Calculated properties

- InCl3, two-dimensional structure, in the unit cell of InBr3: PBE VBM depth below vacuum 8.27 eV
- ZrS2, two-dimensional structure, +1.5% uniaxial strain along the shortest lattice vector: HSE06 VBM depth below vacuum 6.95 eV
- MgBeCl4, two-dimensional structure: PBEsol VBM depth below vacuum 7.98 eV
- CaI2, sheet: PW91 VBM depth below vacuum 6.79 eV
- ordered W0.5Mo0.5S2, two-dimensional structure, isotropic in-plane strain of +4%: optB88-vdW VBM depth below vacuum 5.87 eV
- MoO3, sheet, -0.5% uniaxial strain in its plane, at right angles to a shortest lattice vector: HSE03 VBM depth below vacuum 9.38 eV
- ordered PbS0.5Se0.5, two-dimensional structure: PBE0@PBE (remark: doubtful) VBM depth below vacuum 4.90 eV
- Sb2Te3, two-dimensional structure: r2SCAN VBM depth below vacuum 5.13 eV